* C7 K1 N7 Pt3 [C2, #5]: HSE06 hybrid DFT calculated band gap 4.37 eV
* SrIF [P63/mmc]: an optimally tuned hybrid with spin-orbit coupling calculated band gap 5.97 eV